Calculated properties

- Te3SeO8 in C2, at 8 GPa: PET-MAD-S 1.6 (machine-learned potential) softest optical mode frequency at q = 0 (negative if unstable) 75.83 cm^-1
- SnIrSe4 in C2/m, No. 12: r²SCAN+D3(BJ) softest optical mode frequency at q = 0 (negative if unstable) 64.74 cm^-1